Computed values

At the DFT (r2SCAN) level, B₂TaW₃ (Fmm2) shows a density of 16.61 g cm⁻³, an E_hull (compound itself excluded from the hull) of 70 meV atom⁻¹, an E_coh of 7.74 eV atom⁻¹ and a N(EF) of 0.44 per eV per atom.